## Pt4S2Se3Te3 (space group No. 1), Te_Pt^0 (next to 2 S and 4 Te), 24 atoms per supercell, pure elements as reference
rVV10 results
E_form: 1.71 eV